With HISS, we obtain for a Si vacancy with added 3 H near the interface of SiO2 on the polar faces of 4H-SiC (3.2 Å into the 4H-SiC from interface 1, the Si face, (0001), of 4H-SiC against SiO2) (remark: one site in one model; the defect moves or rebonds away from this site; not checked against measurements) a passivation energy E_pass vs. H2 molecules at EF = Ev + Eg/2 of 4H-SiC (exothermic if negative) of -5.50 eV.

With r2SCAN + a Boltzmann size-effect model, we obtain for hexagonal PdLi (No. 187) ((10-11)-oriented single crystal, current in the (10-11) plane at 90° to [-12-10], completely diffuse boundary scattering at the surfaces) (remark: not checked against measurements; its bulk resistivity comes from a calculation that missed its lab check) a 295 K resistivity of a 5 nm-thick film of 27.6 μΩ cm, a 295 K resistivity of a 10 nm-thick film of 18.8 μΩ cm and a 295 K resistivity of a 20 nm-thick film of 13.7 μΩ cm.